Relaxed structures from a DFT study of interstitial C at the 1/2⟨111⟩ screw dislocation in Nb (Im-3m)

They can include metastable forms and reference structures, such as a clean host or a free molecule. Learned potentials proposed many of the starting structures, and made any amorphous part.

The defect in the dipole's cell (CNb405), relaxed in PBEsol with the first 210 atoms held:
406
Lattice="20.0833 -20.8592 1.4861 20.0833 20.8592 -1.4861 0 0 8.5031" pbc="T T T"
Nb 20.99 17.399 -1.175
Nb 27.617 10.427 -0.593
Nb 15.645 8.146 -0.403
Nb 23.69 12.772 -0.394
Nb 19.711 10.424 -0.332
Nb 19.703 15.042 -0.294
Nb 15.62 3.591 -0.241
Nb 6.013 5.881 -0.106
Nb 19.572 19.676 -0.13
Nb 15.473 -1.025 0.122
Nb 10.142 3.651 0.221
Nb 4.822 -1.022 0.353
Nb 26.31 12.783 0.428
Nb 14.277 5.873 0.534
Nb 11.457 -8.085 0.644
Nb 11.462 -3.385 0.558
Nb 18.362 8.129 0.621
Nb 22.372 10.425 0.586
Nb 18.365 12.718 0.604
Nb 22.359 15.099 0.624
Nb 8.775 1.329 0.714
Nb 36.821 3.387 0.676
Nb 4.669 3.598 0.686
Nb 18.322 17.317 0.713
Nb 7.535 -5.726 0.917
Nb 14.212 1.311 0.86
Nb 8.76 5.883 1.038
Nb 3.562 -3.392 1.203
Nb 7.447 -1.036 1.178
Nb 18.022 -15.104 1.255
Nb 18.009 -10.43 1.293
Nb 14.088 -3.372 1.294
Nb 12.903 8.155 1.34
Nb 14.072 -8.076 1.438
Nb 25.001 10.426 1.438
Nb 14.071 -12.788 1.451
Nb 3.401 1.272 1.47
Nb 12.898 3.611 1.486
Nb 17.011 10.423 1.508
Nb 24.991 15.132 1.475
Nb 17.003 5.857 1.586
Nb 21.045 8.102 1.573
Nb 21.047 12.747 1.558
Nb 10.149 -10.432 1.682
Nb 10.148 -5.739 1.67
Nb 10.145 -1.034 1.655
Nb 20.99 17.399 1.659
Nb 7.389 3.617 1.793
Nb 20.809 -19.681 2.008
Nb 6.207 -3.37 2.03
Nb 31.542 8.079 2.007
Nb 12.847 -1.041 2.131
Nb 20.678 -15.047 2.173
Nb 11.53 5.879 2.225
Nb 27.617 10.427 2.242
Nb 16.691 -12.777 2.273
Nb 16.692 -8.084 2.259
Nb 2.158 -1.094 2.29
Nb 12.761 -5.727 2.421
Nb 38.224 1.089 2.424
Nb 6.077 1.315 2.434
Nb 15.645 8.146 2.431
Nb 23.69 12.772 2.44
Nb 12.764 -10.432 2.472
Nb 19.711 10.424 2.502
Nb 19.703 15.042 2.541
Nb 11.511 1.324 2.578
Nb 15.62 3.591 2.593
Nb 8.84 -8.084 2.707
Nb 6.013 5.881 2.729
Nb 19.572 19.676 2.705
Nb 8.831 -3.384 2.768
Nb 15.473 -1.025 2.956
Nb 19.392 -17.403 3.054
Nb 10.142 3.651 3.055
Nb 15.39 -15.137 3.239
Nb 23.371 -14.994 3.162
Nb 19.334 -12.752 3.156
Nb 15.388 -5.726 3.211
Nb 4.822 -1.022 3.187
Nb 15.38 -10.431 3.275
Nb 26.31 12.783 3.262
Nb 11.462 -3.385 3.392
Nb 14.277 5.873 3.369
Nb 22.372 10.425 3.42
Nb 18.365 12.718 3.439
Nb 11.457 -8.085 3.478
Nb 8.775 1.329 3.548
Nb 36.821 3.387 3.51
Nb 4.669 3.598 3.52
Nb 18.362 8.129 3.456
Nb 22.359 15.099 3.459
Nb 18.322 17.317 3.547
Nb 14.212 1.311 3.694
Nb 7.535 -5.726 3.752
Nb 8.76 5.883 3.872
Nb 22.059 -17.322 4
Nb 3.562 -3.392 4.038
Nb 7.447 -1.036 4.012
Nb 18.022 -15.104 4.089
Nb 18.009 -10.43 4.128
Nb 14.088 -3.372 4.128
Nb 12.903 8.155 4.175
Nb 14.071 -12.788 4.286
Nb 14.072 -8.076 4.272
Nb 3.401 1.272 4.305
Nb 12.898 3.611 4.321
Nb 17.011 10.423 4.342
Nb 25.001 10.426 4.272
Nb 24.991 15.132 4.309
Nb 17.003 5.857 4.421
Nb 21.044 8.102 4.407
Nb 21.047 12.747 4.392
Nb 10.149 -10.432 4.517
Nb 10.148 -5.739 4.504
Nb 10.145 -1.034 4.489
Nb 20.99 17.399 4.494
Nb 7.389 3.617 4.627
Nb 20.809 -19.681 4.843
Nb 31.542 8.079 4.841
Nb 6.207 -3.37 4.864
Nb 20.678 -15.047 5.007
Nb 12.847 -1.041 4.966
Nb 16.691 -12.777 5.107
Nb 16.692 -8.084 5.093
Nb 2.158 -1.094 5.124
Nb 11.53 5.879 5.059
Nb 27.617 10.427 5.076
Nb 12.764 -10.432 5.306
Nb 12.761 -5.727 5.255
Nb 38.224 1.089 5.258
Nb 6.077 1.315 5.268
Nb 15.645 8.146 5.265
Nb 19.711 10.424 5.336
Nb 23.69 12.772 5.275
Nb 11.511 1.324 5.412
Nb 15.62 3.591 5.428
Nb 19.703 15.042 5.375
Nb 8.84 -8.084 5.541
Nb 19.572 19.676 5.539
Nb 8.831 -3.384 5.602
Nb 6.013 5.881 5.563
Nb 15.473 -1.025 5.79
Nb 19.392 -17.404 5.888
Nb 10.142 3.651 5.89
Nb 23.371 -14.994 5.996
Nb 19.334 -12.752 5.99
Nb 15.388 -5.726 6.045
Nb 4.822 -1.022 6.022
Nb 15.39 -15.137 6.073
Nb 15.38 -10.431 6.11
Nb 26.31 12.783 6.096
Nb 11.462 -3.385 6.226
Nb 14.277 5.873 6.203
Nb 11.457 -8.085 6.313
Nb 36.821 3.387 6.344
Nb 18.362 8.129 6.29
Nb 22.372 10.425 6.254
Nb 18.365 12.718 6.273
Nb 22.359 15.099 6.293
Nb 8.775 1.329 6.382
Nb 4.669 3.598 6.355
Nb 18.322 17.317 6.382
Nb 14.212 1.311 6.529
Nb 7.535 -5.726 6.586
Nb 8.76 5.883 6.706
Nb 22.059 -17.322 6.834
Nb 7.447 -1.036 6.847
Nb 18.022 -15.104 6.923
Nb 3.562 -3.392 6.872
Nb 18.009 -10.43 6.962
Nb 14.088 -3.372 6.962
Nb 12.903 8.155 7.009
Nb 14.071 -12.788 7.12
Nb 14.072 -8.075 7.106
Nb 3.401 1.272 7.139
Nb 25.001 10.426 7.107
Nb 24.991 15.132 7.143
Nb 12.898 3.611 7.155
Nb 21.045 8.102 7.242
Nb 17.011 10.423 7.177
Nb 21.047 12.747 7.226
Nb 10.148 -5.739 7.339
Nb 10.145 -1.034 7.324
Nb 17.003 5.857 7.255
Nb 10.149 -10.432 7.351
Nb 7.389 3.617 7.461
Nb 20.809 -19.681 7.677
Nb 6.207 -3.37 7.699
Nb 31.542 8.079 7.675
Nb 20.678 -15.047 7.841
Nb 12.847 -1.041 7.8
Nb 16.691 -12.777 7.942
Nb 16.692 -8.084 7.927
Nb 11.53 5.879 7.894
Nb 2.158 -1.094 7.958
Nb 12.764 -10.432 8.14
Nb 12.761 -5.727 8.089
Nb 38.224 1.089 8.092
Nb 6.077 1.315 8.103
Nb 11.511 1.324 8.247
Nb 8.84 -8.084 8.375
Nb 8.831 -3.384 8.437
Nb 19.392 -17.403 8.723
Nb 23.371 -14.994 8.831
Nb 19.334 -12.752 8.824
Nb 15.39 -15.137 8.907
Nb 15.38 -10.431 8.944
Nb 15.388 -5.726 8.88
Nb 22.059 -17.322 9.669
Nb 11.538 10.411 -0.644
Nb 23.69 8.089 -0.385
Nb 15.658 12.703 -0.421
Nb 19.691 5.813 -0.268
Nb 34.174 3.364 -0.152
Nb 19.555 1.18 -0.07
Nb 30.223 1.017 0.248
Nb 30.242 5.732 0.21
Nb 10.149 8.147 0.211
Nb 27.479 -3.631 0.429
Nb 36.979 -1.275 0.409
Nb 26.315 8.082 0.441
Nb 14.285 10.421 0.455
Nb 26.286 3.413 0.57
Nb 22.351 5.766 0.643
Nb 32.93 1.026 0.7
Nb 26.041 -1.061 0.793
Nb 22.208 1.121 0.845
Nb 18.305 3.535 0.762
Nb 31.654 -5.897 0.855
Nb 18.138 -1.102 1.017
Nb 32.849 5.721 0.959
Nb 22.075 -3.534 1.111
Nb 18.024 -5.756 1.223
Nb 35.711 -3.591 1.192
Nb 31.575 -1.346 1.157
Nb 28.931 8.082 1.235
Nb 22.012 -12.721 1.276
Nb 22.018 -8.121 1.263
Nb 28.927 3.384 1.327
Nb 12.931 12.688 1.333
Nb 26.096 -10.444 1.432
Nb 26.126 -5.916 1.366
Nb 35.556 1.017 1.528
Nb 24.998 5.748 1.493
Nb 17.013 14.995 1.55
Nb 30.256 -8.191 1.692
Nb 30.251 -3.673 1.689
Nb 24.846 1.137 1.748
Nb 20.963 3.466 1.693
Nb 16.887 1.264 1.823
Nb 20.81 -1.187 1.943
Nb 31.554 3.373 1.946
Nb 34.384 -5.88 1.985
Nb 20.688 -5.809 2.142
Nb 24.878 -3.537 2.12
Nb 16.736 -3.394 2.117
C 26.831 -2.46 2.123
Nb 28.765 -1.379 2.123
Nb 20.665 -10.428 2.213
Nb 11.535 10.415 2.19
Nb 24.726 -12.707 2.301
Nb 24.734 -8.155 2.289
Nb 34.296 -1.313 2.279
Nb 27.63 5.737 2.291
Nb 15.66 12.701 2.413
Nb 28.856 -10.459 2.547
Nb 28.916 -5.994 2.496
Nb 23.691 8.087 2.45
Nb 27.528 1.066 2.553
Nb 23.627 3.424 2.577
Nb 19.692 5.812 2.567
Nb 34.174 3.363 2.682
Nb 19.555 1.176 2.765
Nb 32.993 -3.614 2.917
Nb 23.476 -1.235 2.872
Nb 19.407 -3.466 3.005
Nb 30.244 5.731 3.044
Nb 10.149 8.146 3.047
Nb 19.336 -8.107 3.143
Nb 23.385 -5.866 3.137
Nb 30.208 1.018 3.072
Nb 23.362 -10.428 3.207
Nb 36.979 -1.275 3.245
Nb 26.316 8.079 3.276
Nb 14.285 10.42 3.29
Nb 27.47 -12.71 3.394
Nb 27.488 -8.208 3.392
Nb 26.298 3.404 3.407
Nb 27.627 -3.857 3.45
Nb 32.925 1.033 3.535
Nb 22.349 5.769 3.477
Nb 18.307 3.534 3.596
Nb 31.655 -5.913 3.69
Nb 22.215 1.11 3.681
Nb 26.156 -1.306 3.815
Nb 18.142 -1.103 3.849
Nb 32.849 5.721 3.795
Nb 22.099 -3.542 3.931
Nb 35.711 -3.593 4.026
Nb 31.581 -1.334 3.981
Nb 22.013 -12.721 4.111
Nb 22.015 -8.129 4.097
Nb 18.027 -5.758 4.057
Nb 28.93 8.081 4.071
Nb 26.099 -5.971 4.234
Nb 28.926 3.373 4.153
Nb 12.935 12.681 4.169
Nb 26.1 -10.447 4.266
Nb 24.996 5.743 4.328
Nb 35.557 1.017 4.362
Nb 17.011 14.994 4.384
Nb 30.263 -8.204 4.532
Nb 20.968 3.466 4.528
Nb 30.297 -3.695 4.556
Nb 24.869 1.097 4.571
Nb 16.889 1.264 4.658
Nb 34.379 -5.883 4.819
Nb 20.819 -1.192 4.768
Nb 31.553 3.374 4.784
Nb 20.668 -10.425 5.048
Nb 20.691 -5.808 4.973
Nb 24.775 -3.61 4.965
Nb 16.741 -3.394 4.951
Nb 28.868 -1.352 4.977
Nb 11.539 10.412 5.029
Nb 24.727 -12.707 5.136
Nb 24.734 -8.163 5.13
Nb 34.296 -1.314 5.111
Nb 27.631 5.731 5.124
Nb 15.66 12.699 5.248
Nb 23.689 8.089 5.282
Nb 28.861 -10.462 5.383
Nb 28.889 -5.957 5.369
Nb 27.514 1.044 5.377
Nb 23.63 3.419 5.413
Nb 19.691 5.815 5.399
Nb 34.174 3.363 5.515
Nb 19.559 1.178 5.598
Nb 23.487 -1.247 5.695
Nb 32.992 -3.618 5.761
Nb 19.401 -3.465 5.841
Nb 30.217 1.018 5.915
Nb 30.243 5.729 5.879
Nb 10.151 8.147 5.882
Nb 23.364 -10.425 6.046
Nb 19.336 -8.105 5.978
Nb 23.385 -5.857 5.977
Nb 27.498 -3.658 6.13
Nb 36.979 -1.274 6.078
Nb 26.314 8.083 6.109
Nb 14.286 10.42 6.127
Nb 27.471 -12.71 6.23
Nb 27.486 -8.199 6.23
Nb 26.292 3.405 6.233
Nb 22.35 5.77 6.308
Nb 32.931 1.03 6.369
Nb 18.306 3.536 6.429
Nb 31.652 -5.905 6.531
Nb 22.21 1.117 6.51
Nb 26.141 -1.277 6.617
Nb 32.849 5.72 6.629
Nb 18.14 -1.1 6.682
Nb 22.077 -3.539 6.772
Nb 31.582 -1.34 6.818
Nb 22.013 -12.721 6.945
Nb 22.015 -8.126 6.932
Nb 18.025 -5.758 6.892
Nb 35.709 -3.592 6.86
Nb 28.929 8.08 6.905
Nb 26.123 -5.897 7.047
Nb 28.924 3.384 6.985
Nb 12.928 12.689 7
Nb 26.1 -10.439 7.103
Nb 35.556 1.017 7.197
Nb 24.993 5.754 7.16
Nb 17.013 14.994 7.218
Nb 30.254 -8.185 7.357
Nb 30.23 -3.676 7.367
Nb 24.865 1.095 7.379
Nb 20.963 3.473 7.36
Nb 16.887 1.264 7.492
Nb 20.805 -1.183 7.605
Nb 31.554 3.373 7.617
Nb 34.38 -5.879 7.656
Nb 20.69 -5.807 7.814
Nb 24.76 -3.582 7.781
Nb 16.739 -3.394 7.786
Nb 28.843 -1.307 7.775
Nb 20.67 -10.423 7.883
Nb 34.295 -1.315 7.945
Nb 24.727 -12.705 7.969
Nb 24.732 -8.145 7.965
Nb 27.627 5.732 7.96
Nb 28.859 -10.453 8.215
Nb 28.895 -5.952 8.181
Nb 27.537 1.114 8.186
Nb 23.619 3.438 8.239
Nb 23.416 -1.227 8.51
Nb 32.984 -3.611 8.593
Nb 19.4 -3.465 8.675
Nb 19.336 -8.104 8.813
Nb 23.394 -5.836 8.82
Nb 23.363 -10.423 8.877
Nb 27.47 -12.708 9.062
Nb 27.482 -8.193 9.06

The defect in the dipole's cell (CNb405), relaxed in PBEsol with the first 213 atoms held:
406
Lattice="20.0833 -20.8592 1.4861 20.0833 20.8592 -1.4861 0 0 8.5031" pbc="T T T"
Nb 20.99 17.399 -1.175
Nb 15.645 8.146 -0.403
Nb 23.69 12.772 -0.394
Nb 19.711 10.424 -0.332
Nb 19.703 15.042 -0.294
Nb 15.62 3.591 -0.241
Nb 6.013 5.881 -0.106
Nb 19.572 19.676 -0.13
Nb 15.473 -1.025 0.122
Nb 10.142 3.651 0.221
Nb 10.147 8.156 0.206
Nb 4.822 -1.022 0.353
Nb 26.31 12.783 0.428
Nb 14.277 5.873 0.534
Nb 14.278 10.423 0.451
Nb 11.457 -8.085 0.644
Nb 11.462 -3.385 0.558
Nb 18.362 8.129 0.621
Nb 22.372 10.425 0.586
Nb 18.365 12.718 0.604
Nb 22.359 15.099 0.624
Nb 8.775 1.329 0.714
Nb 4.669 3.598 0.686
Nb 7.535 -5.726 0.917
Nb 14.212 1.311 0.86
Nb 8.76 5.883 1.038
Nb 18.024 -5.757 1.225
Nb 3.562 -3.392 1.203
Nb 7.447 -1.036 1.178
Nb 18.022 -15.104 1.255
Nb 22.016 -12.722 1.275
Nb 18.009 -10.43 1.293
Nb 14.088 -3.372 1.294
Nb 12.903 8.155 1.34
Nb 14.072 -8.076 1.438
Nb 3.401 1.272 1.47
Nb 12.898 3.611 1.486
Nb 17.011 10.423 1.508
Nb 24.991 15.132 1.475
Nb 17.003 5.857 1.586
Nb 21.047 12.747 1.558
Nb 10.148 -5.739 1.67
Nb 10.145 -1.034 1.655
Nb 20.99 17.399 1.659
Nb 16.892 1.268 1.823
Nb 7.389 3.617 1.793
Nb 20.809 -19.681 2.008
Nb 6.207 -3.37 2.03
Nb 16.736 -3.391 2.119
Nb 12.847 -1.041 2.131
Nb 20.678 -15.047 2.173
Nb 20.67 -10.429 2.211
Nb 11.53 5.879 2.225
Nb 16.691 -12.777 2.273
Nb 24.733 -12.705 2.3
Nb 16.692 -8.084 2.259
Nb 2.158 -1.094 2.29
Nb 12.761 -5.727 2.421
Nb 6.077 1.315 2.434
Nb 15.645 8.146 2.431
Nb 23.69 12.772 2.44
Nb 12.764 -10.432 2.472
Nb 19.711 10.424 2.502
Nb 19.703 15.042 2.541
Nb 11.511 1.324 2.578
Nb 15.62 3.591 2.593
Nb 8.84 -8.084 2.707
Nb 6.013 5.881 2.729
Nb 19.572 19.676 2.705
Nb 8.831 -3.384 2.768
Nb 15.473 -1.025 2.956
Nb 10.147 8.156 3.04
Nb 19.392 -17.403 3.054
Nb 19.336 -8.107 3.14
Nb 10.142 3.651 3.055
Nb 23.371 -14.994 3.162
Nb 19.334 -12.752 3.156
Nb 23.37 -10.428 3.205
Nb 15.388 -5.726 3.211
Nb 4.822 -1.022 3.187
Nb 15.38 -10.431 3.275
Nb 14.278 10.423 3.285
Nb 26.31 12.783 3.262
Nb 27.473 -12.699 3.39
Nb 11.462 -3.385 3.392
Nb 14.277 5.873 3.369
Nb 22.372 10.425 3.42
Nb 18.365 12.718 3.439
Nb 11.457 -8.085 3.478
Nb 8.775 1.329 3.548
Nb 4.669 3.598 3.52
Nb 18.362 8.129 3.456
Nb 22.359 15.099 3.459
Nb 14.212 1.311 3.694
Nb 7.535 -5.726 3.752
Nb 8.76 5.883 3.872
Nb 22.059 -17.322 4
Nb 3.562 -3.392 4.038
Nb 7.447 -1.036 4.012
Nb 18.022 -15.104 4.089
Nb 22.016 -12.722 4.109
Nb 18.009 -10.43 4.128
Nb 18.024 -5.757 4.059
Nb 14.088 -3.372 4.128
Nb 12.903 8.155 4.175
Nb 14.072 -8.076 4.272
Nb 3.401 1.272 4.305
Nb 12.898 3.611 4.321
Nb 17.011 10.423 4.342
Nb 24.991 15.132 4.309
Nb 17.003 5.857 4.421
Nb 21.047 12.747 4.392
Nb 10.148 -5.739 4.504
Nb 10.145 -1.034 4.489
Nb 20.99 17.399 4.494
Nb 7.389 3.617 4.627
Nb 16.892 1.268 4.657
Nb 20.809 -19.681 4.843
Nb 6.207 -3.37 4.864
Nb 20.678 -15.047 5.007
Nb 20.67 -10.429 5.046
Nb 16.736 -3.391 4.953
Nb 12.847 -1.041 4.966
Nb 16.691 -12.777 5.107
Nb 24.733 -12.705 5.135
Nb 16.692 -8.084 5.093
Nb 2.158 -1.094 5.124
Nb 11.53 5.879 5.059
Nb 12.764 -10.432 5.306
Nb 12.761 -5.727 5.255
Nb 6.077 1.315 5.268
Nb 15.645 8.146 5.265
Nb 19.711 10.424 5.336
Nb 23.69 12.772 5.275
Nb 11.511 1.324 5.412
Nb 15.62 3.591 5.428
Nb 19.703 15.042 5.375
Nb 8.84 -8.084 5.541
Nb 19.572 19.676 5.539
Nb 8.831 -3.384 5.602
Nb 6.013 5.881 5.563
Nb 15.473 -1.025 5.79
Nb 19.392 -17.404 5.888
Nb 10.142 3.651 5.89
Nb 10.147 8.156 5.874
Nb 23.371 -14.994 5.996
Nb 19.334 -12.752 5.99
Nb 23.37 -10.427 6.039
Nb 19.336 -8.107 5.975
Nb 15.388 -5.726 6.045
Nb 4.822 -1.022 6.022
Nb 15.38 -10.431 6.11
Nb 14.278 10.423 6.12
Nb 26.31 12.783 6.096
Nb 27.473 -12.699 6.225
Nb 11.462 -3.385 6.226
Nb 14.277 5.873 6.203
Nb 11.457 -8.085 6.313
Nb 18.362 8.129 6.29
Nb 22.372 10.425 6.254
Nb 18.365 12.718 6.273
Nb 22.359 15.099 6.293
Nb 8.775 1.329 6.382
Nb 4.669 3.598 6.355
Nb 14.212 1.311 6.529
Nb 7.535 -5.726 6.586
Nb 8.76 5.883 6.706
Nb 22.059 -17.322 6.834
Nb 7.447 -1.036 6.847
Nb 18.022 -15.104 6.923
Nb 22.016 -12.722 6.943
Nb 18.024 -5.757 6.894
Nb 3.562 -3.392 6.872
Nb 18.009 -10.43 6.962
Nb 14.088 -3.372 6.962
Nb 12.903 8.155 7.009
Nb 14.072 -8.075 7.106
Nb 3.401 1.272 7.139
Nb 24.991 15.132 7.143
Nb 12.898 3.611 7.155
Nb 17.011 10.423 7.177
Nb 21.047 12.747 7.226
Nb 10.148 -5.739 7.339
Nb 10.145 -1.034 7.324
Nb 17.003 5.857 7.255
Nb 16.892 1.268 7.491
Nb 7.389 3.617 7.461
Nb 20.809 -19.681 7.677
Nb 6.207 -3.37 7.699
Nb 20.678 -15.047 7.841
Nb 16.736 -3.391 7.787
Nb 12.847 -1.041 7.8
Nb 16.691 -12.777 7.942
Nb 20.67 -10.429 7.88
Nb 16.692 -8.084 7.927
Nb 11.53 5.879 7.894
Nb 24.733 -12.705 7.969
Nb 2.158 -1.094 7.958
Nb 12.764 -10.432 8.14
Nb 12.761 -5.727 8.089
Nb 6.077 1.315 8.103
Nb 11.511 1.324 8.247
Nb 8.84 -8.084 8.375
Nb 8.831 -3.384 8.437
Nb 19.392 -17.403 8.723
Nb 23.371 -14.994 8.831
Nb 19.334 -12.752 8.824
Nb 19.336 -8.107 8.809
Nb 15.38 -10.431 8.944
Nb 23.37 -10.427 8.874
Nb 15.388 -5.726 8.88
Nb 27.473 -12.699 9.059
Nb 22.059 -17.322 9.669
Nb 11.528 10.419 -0.652
Nb 27.623 10.433 -0.591
Nb 23.683 8.094 -0.387
Nb 15.653 12.697 -0.416
Nb 19.688 5.811 -0.264
Nb 19.568 1.169 -0.072
Nb 34.168 3.366 -0.139
Nb 30.241 5.727 0.224
Nb 30.221 1.035 0.35
Nb 27.502 -3.669 0.413
Nb 36.984 -1.274 0.413
Nb 26.314 8.09 0.439
Nb 26.244 3.44 0.574
Nb 22.337 5.768 0.645
Nb 32.94 1.042 0.712
Nb 36.82 3.39 0.68
Nb 18.325 17.318 0.713
Nb 22.244 1.083 0.84
Nb 18.312 3.531 0.765
Nb 31.642 -5.915 0.853
Nb 26.194 -1.312 0.998
Nb 18.145 -1.097 1.012
Nb 32.85 5.721 0.969
Nb 22.077 -3.536 1.099
Nb 35.723 -3.605 1.201
Nb 31.65 -1.34 1.23
Nb 28.934 8.084 1.239
Nb 22.017 -8.133 1.255
Nb 26.1 -5.884 1.34
Nb 28.892 3.391 1.328
Nb 12.917 12.684 1.33
Nb 26.097 -10.431 1.425
Nb 25.004 10.434 1.435
Nb 14.073 -12.79 1.454
Nb 35.561 1.024 1.539
Nb 24.978 5.751 1.493
Nb 21.037 8.11 1.567
Nb 17.02 14.987 1.553
Nb 10.154 -10.432 1.686
Nb 30.237 -8.183 1.679
Nb 30.266 -3.691 1.658
Nb 24.897 1.05 1.713
Nb 20.974 3.456 1.699
Nb 20.818 -1.191 1.934
Nb 34.389 -5.896 1.99
Nb 31.542 3.378 1.969
Nb 31.548 8.075 2.011
Nb 20.684 -5.812 2.139
Nb 24.769 -3.593 2.113
Nb 28.905 -1.372 2.211
Nb 11.529 10.419 2.183
Nb 27.622 10.434 2.243
Nb 24.73 -8.149 2.28
Nb 34.311 -1.313 2.298
Nb 27.62 5.749 2.286
Nb 38.223 1.091 2.425
Nb 23.685 8.095 2.444
Nb 15.653 12.698 2.419
Nb 28.851 -10.44 2.534
Nb 28.854 -5.914 2.488
Nb 27.514 1.06 2.496
Nb 23.61 3.415 2.572
Nb 19.688 5.812 2.57
Nb 34.17 3.364 2.697
Nb 19.567 1.171 2.759
Nb 33.021 -3.631 2.932
Nb 23.499 -1.273 2.858
Nb 19.396 -3.461 3
Nb 23.375 -5.857 3.121
Nb 30.236 5.729 3.058
Nb 15.389 -15.139 3.244
Nb 27.496 -3.652 3.23
Nb 36.98 -1.273 3.247
Nb 30.191 1.021 3.166
Nb 26.312 8.096 3.274
Nb 27.472 -8.174 3.37
Nb 26.248 3.426 3.387
Nb 32.936 1.033 3.547
Nb 36.817 3.389 3.516
Nb 22.334 5.773 3.477
Nb 18.327 17.318 3.547
Nb 18.311 3.531 3.597
Nb 31.64 -5.913 3.678
Nb 22.228 1.089 3.676
Nb 26.166 -1.311 3.811
Nb 18.141 -1.096 3.846
Nb 32.846 5.717 3.803
Nb 22.075 -3.537 3.941
Nb 35.727 -3.603 4.035
Nb 22.019 -8.13 4.092
Nb 31.609 -1.34 4.051
Nb 28.903 3.414 4.149
Nb 28.93 8.083 4.075
Nb 26.097 -5.88 4.175
Nb 12.917 12.68 4.164
Nb 14.073 -12.789 4.29
Nb 26.099 -10.429 4.259
Nb 24.968 5.764 4.323
Nb 25.004 10.434 4.269
Nb 35.554 1.02 4.375
Nb 21.037 8.11 4.402
Nb 17.02 14.987 4.388
Nb 10.154 -10.433 4.52
Nb 30.236 -8.183 4.511
Nb 30.286 -3.744 4.472
Nb 24.822 1.062 4.538
Nb 20.969 3.459 4.532
Nb 34.39 -5.891 4.826
Nb 20.812 -1.192 4.768
Nb 31.529 3.362 4.807
Nb 31.546 8.076 4.846
Nb 20.684 -5.809 4.974
Nb 24.777 -3.569 4.958
Nb 28.885 -1.434 4.995
Nb 11.528 10.418 5.017
Nb 24.731 -8.146 5.115
Nb 34.308 -1.315 5.132
Nb 27.61 5.748 5.125
Nb 27.622 10.434 5.078
Nb 27.395 1.205 5.207
Nb 28.856 -5.922 5.326
Nb 38.223 1.091 5.259
Nb 23.684 8.094 5.282
Nb 15.654 12.697 5.251
Nb 28.852 -10.438 5.369
Nb 23.603 3.422 5.412
Nb 19.687 5.812 5.405
Nb 34.161 3.36 5.531
Nb 19.566 1.17 5.597
Nb 23.482 -1.264 5.7
Nb 33.024 -3.629 5.764
Nb 19.395 -3.458 5.836
Nb 30.235 5.727 5.894
Nb 23.379 -5.844 5.957
Nb 15.387 -15.14 6.078
Nb 27.504 -3.663 6.062
Nb 36.983 -1.273 6.081
Nb 30.09 0.992 6.053
Nb 26.314 8.094 6.108
Nb 27.473 -8.173 6.205
Nb 36.817 3.386 6.35
Nb 26.226 3.453 6.251
Nb 22.332 5.77 6.313
Nb 32.921 1.037 6.377
Nb 18.31 3.53 6.432
Nb 18.326 17.319 6.382
Nb 31.641 -5.913 6.519
Nb 22.229 1.09 6.514
C 28.221 -0.16 6.579
Nb 32.844 5.717 6.636
Nb 26.27 -1.253 6.658
Nb 18.137 -1.097 6.682
Nb 22.073 -3.532 6.773
Nb 22.018 -8.131 6.925
Nb 35.728 -3.604 6.868
Nb 31.652 -1.328 6.88
Nb 28.933 8.084 6.908
Nb 26.104 -5.875 7.007
Nb 28.889 3.415 7.008
Nb 12.914 12.686 6.998
Nb 14.072 -12.791 7.122
Nb 26.098 -10.43 7.095
Nb 25.004 10.433 7.105
Nb 35.556 1.022 7.207
Nb 24.973 5.755 7.159
Nb 21.038 8.109 7.237
Nb 17.02 14.987 7.221
Nb 30.235 -8.183 7.346
Nb 30.299 -3.744 7.308
Nb 10.153 -10.433 7.355
Nb 24.879 1.066 7.396
Nb 20.968 3.456 7.367
Nb 20.819 -1.191 7.603
Nb 31.534 3.37 7.631
Nb 34.39 -5.894 7.662
Nb 31.548 8.076 7.679
Nb 20.685 -5.811 7.807
Nb 24.779 -3.582 7.783
Nb 24.73 -8.147 7.947
Nb 29.031 -1.486 7.996
Nb 34.321 -1.313 7.961
Nb 27.62 5.749 7.961
Nb 38.223 1.091 8.093
Nb 28.852 -10.439 8.203
Nb 28.857 -5.92 8.163
Nb 27.539 1.078 8.182
Nb 23.609 3.412 8.247
Nb 23.519 -1.268 8.522
Nb 33.022 -3.636 8.603
Nb 19.398 -3.46 8.669
Nb 23.379 -5.853 8.79
Nb 15.388 -15.141 8.911
Nb 27.473 -8.172 9.039
